First-principles data

formula	symmetry	system	theory	DOS within ~0.2 eV of EF [states/eV per atom]
TaMoS4	Pm, monoclinic	+2.4% (001) biaxial strain	DFT (LDA)	0.431